{"compound": "monoclinic Ca₂MgAgCd₂As₄", "space_group": "C2/m", "method": "r2SCAN", "compression modulus [GPa]": 56}
{"compound": "trigonal NH₄Mo₇S₁₄·3NH₃", "space_group": "P3", "method": "r2SCAN+rVV10", "compression modulus [GPa]": 30}
{"compound": "tetragonal ReSbO₅", "space_group": "I-4", "method": "r2SCAN", "theoretical energy band gap [eV]": 3.28}
{"compound": "Ni27MnO28", "space_group": "C2/m", "method": "r2SCAN+U", "total magnetic moment per atom [μB/atom]": 0.05}
{"compound": "Cs2Na3WAs3Se", "space_group": "P21/c", "method": "HSE06", "theoretical energy band gap [eV]": 1.29}
{"compound": "monoclinic Ag₂BiCu₄O₈", "space_group": "P2/c", "method": "r2SCAN", "modulus of rigidity (G) [GPa]": 15, "E-modulus [GPa]": 41}
{"compound": "cubic Zn₄Se₃S", "space_group": "P-43m", "method": "DD-RSH-CAM", "theoretical band gap energy E_g from DD-RSH-CAM [eV]": 3.14}
{"compound": "trigonal PdAlTe₂(01-16) slab", "space_group": "P-3m1", "method": "r2SCAN+rVV10", "specific surface energy [J/m^2]": 0.21}
{"compound": "lead-tin yellow type I (Pb₂SnO₄)", "space_group": "P4₂/mbc", "method": "DD-r2SCANH with spin-orbit coupling", "DD-r²SCANH direct–fundamental gap difference E_g,dir − E_g [eV]": 0.04}
{"compound": "triclinic Ba₂₃Sr₆ZnO₃₀", "space_group": "P1", "system": "compare: mixture", "method": "PBEsol against the same mixture relaxed again", "PBEsol decomposition energy ΔE_decomp (compound minus competing-phase mixture) [meV per atom]": 32}
{"compound": "Cs2HgCl4", "space_group": "Pnma", "method": "DD-r2SCANH with spin-orbit coupling", "theoretical energy band gap [eV]": 6.00}
{"compound": "rhombohedral LiSc₃S₄(01-18) slab", "space_group": "R-3m", "method": "r2SCAN", "specific surface energy [J/m^2]": 0.56}